{"compound": "triclinic C7H7ClN2S", "space_group": "P-1, #2", "system": "under an applied pressure of 2 GPa", "method": "HSEsol", "calculated band gap [eV]": 4.29}
{"compound": "tetragonal MgSn3", "space_group": "P4/mmm, #123", "method": "HSE06", "calculated band gap [eV]": 0.00}
{"compound": "trigonal magnesium sulphide", "space_group": "P3m1, #156", "method": "evGW0@r2SCAN", "calculated band gap [eV]": 5.47}
{"compound": "monoclinic Cd5HgS3Te3", "space_group": "Cm, #8", "system": "(001) in-plane biaxial strain of +1.6%", "method": "HSE06", "calculated band gap [eV]": 1.15}
{"compound": "rock-salt cobalt monoxide", "space_group": "Fm-3m, #225", "system": "(110) in-plane biaxial strain of -0.8%", "method": "PBEsol+SOC", "remark": "not the ground state", "calculated band gap [eV]": 0.00}
{"compound": "rhombohedral NdMgPO", "space_group": "R-3m, #166", "method": "GGA-PBEsol", "remark": "doubtful: the gap is so narrow that the bands may be crossed or inverted", "calculated band gap [eV]": 0.05}
{"compound": "simple cubic phosphorus", "system": "under an applied pressure of 5 GPa", "method": "rVV10", "calculated band gap [eV]": 0.00, "experimental value": "P (A17, Cmce) at ambient pressure: band gap 0.3 eV"}
{"compound": "orthorhombic palladium monosilicide", "method": "optB88-vdW", "calculated band gap [eV]": 0.00, "experimental value": "band gap 0 eV (B31, a metal, no gap)"}